Computed values

At the rev-vdW-DF2 level, monoclinic Ag2TeSO6 [No. 8] (remark: doubtful: the cell and its end members may not have kept one structure) shows a mixing enthalpy with respect to C2/m AgSO3 and C2/m AgTeO3 of 16.95 meV per atom.